Calculated properties

Formula & Symmetry & System & Functional & Remark & Result \\
\hline
cubic AgF$_{3}$Rb & Pm-3m & - & r2SCAN+SOC & - & density of states N(E) averaged over approximately E$_{F}$ ± 0.4 eV 0.281 states/eV per atom \\
WMoSe4 & P-6m2 & neutral Se vacancy (next to 3 Mo), 24-atom cell, from the pure elements & MACE-MPA-0 (machine-learned potential) & doubtful: it includes the strain energy of another functional's geometry & energy of formation 2.39 eV \\